Computed values

ωB97M-V//ωB97X-D3(BJ) run on gas-phase dissociation GaMe(OiPr)⁺ → Ga(OiPr) + CH3⁺ (remark: not checked against measurements) finished: dissociation energy (T = 0 K) = 4.26 eV
PBEsol run on wurtzite AlN doped with 33.3% Y on the cation sites, (0001) thin film under -3% biaxial strain, one quasirandom Al32Y16N48 supercell (remark: the same calculation in r2SCAN+rVV10 missed its lab check) finished: ordinary component of the high-frequency dielectric tensor, E ⊥ c = 5.72, ε_∞ parallel to c = 5.79
PBEsol ΔSCF on r2SCAN+rVV10 geometries run on α-cristobalite SiO2(101) surface with 2.4 OSi(CH3)3 and 2.4 OH groups per nm², O atom (in a molecule with no bond to the surface; bonded to C; accepting 2 H bonds from O) of intact adsorbed acetylacetone (enol), areal coverage of 0.61 per square nanometer (remark: not checked against measurements; one of several forms of this termination; at best metastable, as a reacted form is lower) finished: O 1s core-level shift vs. C-bonded O in gaseous Hacac = -0.34 eV
r2SCAN+rVV10 run on Si2Cl6 adsorbed on a free monolayer of h-BN, coverage 0.74 per nm², intact finished: substrate deformation energy E_def,sub = 0.00 eV, E(adsorbate in adsorbed geometry) − E(relaxed free adsorbate) = 0.07 eV, E_int between the deformed adsorbate and surface = -0.52 eV, dispersion component of the adsorption energy from the nonlocal correlation functional = -0.37 eV
LAK on r2SCAN geometries run on SiGe (space group F-43m) doped with 8.7×10²⁰ cm⁻³ N occupying 3.7% of the Si sublattice, chemically ordered alloy, periodic neutral impurities, r2SCAN lattice of the undoped host, spin-orbit coupling neglected (remark: not checked against measurements; one dopant per cell can't show mixed charge states) finished: host-band free-carrier density normalised to the dopant density = 0.00
r2SCAN+rVV10 run on Cu/Zn(2 ML)/Cu(111) with the overlayer pseudomorphic, single adatom (remark: not checked against measurements; the adatom is metastable, as it's lower once it enters or rearranges the surface; the added element's arrangement is assumed) finished: activation energy for adatom hopping along the easiest direction = 0.037 eV
r²SCAN run on amorphous In-Ga-Zn oxide (In:Ga:Zn = 1:1:4), O atom (bonded to 1 In, 1 Ga and 1 Zn; 2.83 Å from the defect) at an O vacancy (charge +2; the missing O was bonded to 1 In and 3 Zn; nearest metals Zn at 2.4 Å, Zn at 2.4 Å, Zn at 2.4 Å, In at 2.6 Å and Zn at 3.1 Å) (remark: such values missed their lab check; a learned potential made the glass; includes a lasting rearrangement of the glass) finished: ¹⁷O quadrupole coupling constant (C_Q) = 4.22 MHz, η (EFG) = 0.52
rev-vdW-DF2 run on reaction Ir(cod)* → Ir(cyclo[CCH2CH2CHCHCH2CH2CH])* + H* on Si-terminated IrSi(011) (axes b < a < c), cod: 1,5-cyclooctadiene finished: C-H bond length in the transition state (breaking bond) = 1.40 Å, magnitude of the imaginary vibrational wavenumber at the saddle point, slab kept rigid = 751 cm⁻¹, transition-state net Bader charge of the adsorbate = -0.79 e, zero-point energy contribution to the forward activation barrier = -0.17 eV
ωB97M-V/C-PCM//B3LYP-D4 run on the aqueous cleavage of the Si-O bond of Si(CH3)(OH)2-OH (a cluster model of a low-k organosilicate) by H3PO4, 3 further explicit waters, etchant at 1 mol/L, an alternative to the lowest path found, associative path (remark: this method missed its lab check) finished: activation free energy at 25 °C (largest rise from the reactants or any earlier minimum) = 87.4 kJ/mol
r²SCAN run on amorphous HfO2 film with Ti3AlC(001) top and bottom electrodes, at interface 1 (remark: one small model of the interface) finished: electrode/dielectric interfacial bond density, Ti (electrode) to O (oxide) = 6.5 per nm², ⟨d(Ti-O)⟩ for bonds from the electrode to the oxide = 2.14 Å
transition-state theory on optB88-vdW//r2SCAN+rVV10 run on clean Co(0001) surface, tetrakis(dimethylamido)hafnium adsorbed on a full inhibitor layer of acetylacetone (enol) (bound by Hacac → C5H7O2* + ½ H2; 2.7 per nm²), 1.47 nm² surface unit cell (remark: not checked against measurements; with estimated vibrations) finished: Arrhenius activation energy for molecular desorption (250 °C) = 0.79 eV, common logarithm of k_des in s⁻¹ for the molecularly adsorbed species leaving intact at 150 °C = 9.7, common logarithm of k_des in s⁻¹ for the molecularly adsorbed species leaving intact at 250 °C = 11.5, common logarithm of k_des in s⁻¹ for the molecularly adsorbed species leaving intact at 350 °C = 12.7
CCSD(T)//PBE0-D3(BJ) run on the gas-phase reaction AlH2(Me-amd) → AlH(CH3NC(CH2)NCH3) + H2, Me-amd: N,N'-dimethylacetamidinate (remark: the same calculation in ωB97M-V missed its lab check) finished: reaction enthalpy at 298 K = 153.4 kJ/mol